We ran DFT (r2SCAN) on CsPO2N2H4 (P43212) and found that its bulk modulus is 23 GPa. When strontium indium tantalum oxide (Sr2InTaO6) (No. 14) is calculated with MPB, on r2SCAN with the gap of HSE06, the minimum center-to-center spacing of two waveguides at a wavelength of 633 nm is 1152 nm. When cesium tetraperoxotungstate(VI) (No. 14) is calculated with r2SCANh, the computed smallest direct band-gap energy E_g,dir is 3.88 eV, the computed band gap in the presence of spin-orbit coupling is 3.82 eV, the density is 4.80 g/cm³ and the formation energy with respect to competing phases is 286 meV/atom. When an AlSb2Te(110) slab (No. 123) is calculated with r2SCAN+rVV10, the work function is 4.2 eV. We ran r2SCAN+U on Ni11NbO20B4 (No. 26) and found that its atomic volume is 9 Å^3/atom. When the (0001) surface plane of barium platinum boride (Ba3Pt7B2) (No. 166) is calculated with DFT (r2SCAN), the γ_surf is 0.9 J m⁻². We ran hybrid DFT (HSE06) on Na2(C3H6O4SCl)2·H2O (No. 15) and found that its computed smallest direct band-gap energy E_g,dir is 6.68 eV. When zinc iron vanadium oxide (ZnFe2V3O11) (No. 2) is calculated with r2SCAN+U, the atomic volume is 12 Å^3/atom. When vanadium molybdenum oxide (VMo2O6) (No. 136) is calculated with r2SCAN+U, the net magnetic moment μ is 0.6 μB/atom. When copper magnesium indium selenide (CuMg2InSe4) (No. 121) is calculated with r2SCAN+rVV10, the E_f is -1.0 eV atom⁻¹. When thulium mercury sulfide (Tm4HgS2) (No. 63) is calculated with DFT (r2SCAN), the minimum over directions of the r2SCAN phonon-limited resistivity ρ at 300 K is 40.43 μΩ·cm. We ran r2SCAN+U on Zn3Al4Cr2O12 (C2/m) and found that its atomic volume is 10 Å^3/atom. When UNiGe (Pnma) is calculated with r2SCAN, for the best-conducting or the mean polarisation, the lowest plasmon energy (best-conducting or mean polarization) is 15.87 eV. When ZnCu2GeTe3S (No. 8) (temperature: 300) is calculated with hybrid DFT (HSE06), the HSE06 BTE lattice thermal conductivity κ_L in the best-conducting direction at 300 K is 5.95 W/(m K), the mean lattice contribution to the thermal conductivity at 300 K with all elements monoisotopic (Boltzmann equation, HSE06) is 5.58 W/(m K), the relative weight of the four-phonon channel in the scattering of phonons that carry heat, from HSE06-based Boltzmann transport at 300 K is 12.1 %, the HSE06 BTE mean free path Λ_50 at 50% thermal conductivity accumulation at 300 K is 92.9 nm, the a-axis lattice thermal conductivity at 300 K (BTE, HSE06) is 5.71 W/(m K) and the phononic thermal conductivity κ_ph parallel to the crystallographic b axis at 300 K from the BTE at the HSE06 level is 5.95 W/(m K). We ran DFT (r2SCAN) on Cu2Sb-type manganese aluminum germanide (No. 129) and found that its net magnetic moment μ is 0.8 μB/atom. Measurements on it find a saturation moment per atom of 0.567 μB (Cu2Sb type, spontaneous moment). We ran r2SCAN+rVV10 on a zirconium oxide(201) slab (No. 137) and found that its γ_surf is 1.6 J m⁻². Experiment gives ZrO2 (tetragonal, P42/nmc) a mean surface energy of 0.9 J/m² (powder, nanostructure, surface enthalpy, nanocrystalline, area from XRD crystallite size, oxide melt solution calorimetry). When Y2SO6 (No. 19) is calculated with DD-RSH-CAM with spin-orbit coupling, the computed DD-RSH-CAM direct–fundamental gap difference E_g,dir − E_g is 0.01 eV. When scandium gallium oxide (ScGaO3) (No. 12) is calculated with DFT (r2SCAN), the high-frequency dielectric constant ε_∞ is 3.85, the minimum optical vibrational frequency is 95 1/cm, the highest phonon frequency at Γ with the non-analytical term correction is 798 1/cm and the Pekar factor 1/ε_∞ − 1/ε_0 is 0.1792. We ran DFT (r2SCAN) on hafnium aluminum carbide (Hf4AlC2) (No. 63) and found that its atomic volume is 16 Å^3/atom. When an ordered Ga1.5Al0.5O3(010) slab (No. 2) is calculated with DFT (r2SCAN), the γ_surf is 0.8 J m⁻². When tantalum tungsten selenide (TaWSe4) (No. 187) is calculated with DFT (r2SCAN), the minimum plasma energy over polarizations is 0.74 eV, the ratio of the two largest principal plasma energies (smaller/larger) is 1, the solar absorption efficiency of a flat surface is 67 %, the visible light transmittance of a film 10 nm thick is 52 %, the negative of the ratio of the real to the imaginary part of the permittivity at 633 nm is 0.00 and the reflectance R at λ = 633 nm is 31 %. When ordered GaAs0.25P0.75 (No. 215) is calculated with DFT (r2SCAN), the atomic volume is 21 Å^3/atom. We ran Boltzmann equation in r2SCAN+rVV10 on Rb2GeP2 (Ibam) and found that its off-diagonal fraction κ_OD/κ_L at 300 K (BTE, r2SCAN) is 5.49 %, its κ_L,max/κ_L,min at 300 K (r2SCAN, BTE) is 3.89, its r2SCAN BTE phonon thermal conductivity κ_ph in the direction of poorest heat conduction at 300 K is 0.87 W/(m K), its mean relative phonon linewidth at 300 K (BTE, r2SCAN) is 2.95 % and its direction-averaged lattice thermal conductivity κ_L at 300 K from dispersion-corrected r2SCAN is 1.82 W/(m K). When indium oxide hydroxide (No. 31) is calculated with r2SCAN with independent particles and HSE06's gap, at long wavelengths, the long-wavelength birefringence in the independent-particle approximation is 0.009 and the zero-frequency IPA refractive index n(0) is 1.88.